Simulation summary

rev-vdW-DF2 gives NbSnC<sub>2</sub> (P-3m1) a mean density of states in a window of roughly ±0.2 eV centred on E<sub>F</sub> of 0.213 states/eV per atom.

PBEsol gives In<sub>2</sub>AlP<sub>2</sub>Sb (Imm2) an E<sub>f</sub> of -0.18 eV atom⁻¹.